DFT results

[r²SCAN and r²SCAN+rVV10] Al2BaSe2S2 (No. 66): highest LO frequency of the IR-active modes = 483 cm^-1
[HSE06 + spin-orbit coupling] ReAgO4 (No. 88), n-type conduction: thermopower S with 1e+18 carriers/cm³ at 300 K = -580 μV/K, thermopower S with 1e+19 carriers/cm³ at 300 K = -383 μV/K, thermopower S with 1e+20 carriers/cm³ at 300 K = -195 μV/K, thermopower S with 1e+21 carriers/cm³ at 300 K = -52 μV/K
[r²SCAN+rVV10] rock-salt SrSe (No. 225): cV(298 K) = 0.291 J/g·K
[r²SCAN+U] VMnMg6O8 (No. 123), at 600 K: κL ∥ a (within one 100 nm grain) = 8.2 W/m-K, b-axis lattice thermal conductivity of a single 100 nm grain = 8.2 W/m-K, intragranular κ_lat along the c axis (grain size 100 nm) = 5.5 W/m-K